Simulation summary

## Fe3GaSi2 (P6/mmm), Co substituting for Fe, 5.56% Co
DFT (r2SCAN) results
density of states within about 0.4 eV of the Fermi level: 0.472 states/eV per atom
spin polarisation near the Fermi level: -34.29 %
net spin moment of the cell: 27.1 μB
largest spin moment on one atom: 1.832 μB

## La2RuNi3 (R-3m), Ca substituting for La, 1 in 8
DFT (r2SCAN) results
lattice constant a: 5.139 Å
lattice constant c: 13.09 Å
mean distance from the doped site to its 16 nearest neighbours: 3.067 Å
change in volume per atom: -0.717 %

## SrCaSn (110) (F-43m, no. 216), 10.9-Å-thick slab
hybrid DFT (HSE06) results
calculated band gap: 0.81 eV

## KMnF2Cl2 (C2/m, no. 12), neutral K vacancy (V_K), 24-atom supercell, referenced to the pure elements
BEEF-vdW results
remark: not the ground state; doubtful: it includes the strain energy of another functional's geometry
formation energy: 4.84 eV

## strontium iron niobate (010) (P2_1/c, no. 14), 11.1-Å-thick slab
DFT-PBEsol results
remark: not the ground state
magnetic moment: 0.50 μB per atom

## Ta6Mo (I4/mmm, no. 139), Ta-site vanadium (site 2 of 3), substitution level 1/30
PET-MAD-S 1.6 (machine-learned potential) results
substitution energy: -0.01 eV

## VIr2TeSe5 (Cm, no. 8)
SevenNet-0 (machine-learned potential) results
volume: 20.8 Å³ per atom

## VSnS2Se2 (P-3m1), In substituting for Sn, 1 in 4
HSE06+D3(BJ) results
remark: doubtful: the cell isn't fully relaxed
density of states within about 0.4 eV of the Fermi level: 0.175 states/eV per atom
spin polarisation near the Fermi level: 15.73 %
net spin moment of the cell: 3.699 μB
largest spin moment on one atom: 1.404 μB

## RbAu3Si (11-20) (R3m, no. 160), 17.0-Å-thick slab
hybrid DFT (HSE06) results
calculated band gap: 0.00 eV

## Hf4Pd2Ag5Au (I4mm, no. 107)
DFT (r2SCAN) results
density of states within about 0.4 eV of the Fermi level: 0.371 states/eV per atom
energy of mixing from Hf2PdAu3 and Hf2PdAg3 in the P4mm structure: -4.258 meV/atom

## RbAgF2 (R-3m), (10-10) surface, 3.5 Å film
DFT (r2SCAN) results
ionization energy: 4.97 eV

## ScCuSe2 (P3m1)
rMS-RPBEl results
calculated band gap: 0.90 eV